Calculated properties

When chalcopyrite BeSiP2 is calculated with r²SCAN+rVV10, the ΔE_f is -0.5 eV/atom. When orthorhombic Ba4 Ga1 O8 Sb1 (Cmmm) is calculated with r2SCAN, the ΔE_f is -2.6 eV/atom. When orthorhombic MgB12C2 is calculated with r²SCANh, the ΔE_f is -0.2 eV/atom. When trigonal Ag2 Ca1 S2 (P-3m1) is calculated with r2SCAN, the ΔE_f is -1.0 eV/atom. When tetragonal Ga1 Li1 Zr1 (P4/nmm) is calculated with r2SCAN, the ΔE_f is -0.4 eV/atom. When Co2Ni6Cu3 (R-3m) is calculated with r2SCAN, the ΔE_f is 0.0 eV/atom. When Li2ZnSnTe4 (I-42m) is calculated with r²SCAN+rVV10, the ΔE_f is -0.6 eV/atom. We ran r2SCAN on mu-Mo6Co7 and found that its ΔE_f is 0.1 eV/atom.